Simulation summary

Q: What does HSE06 + SOC give for electrons in BaSnS2 (space group P21/c)?
A: The thermopower S with 1e+18 carriers/cm³ at 900 K is -679 μV K⁻¹, the thermopower S with 1e+19 carriers/cm³ at 900 K is -481 μV K⁻¹, the thermopower S with 1e+20 carriers/cm³ at 900 K is -286 μV K⁻¹ and the thermopower S with 1e+21 carriers/cm³ at 900 K is -112 μV K⁻¹.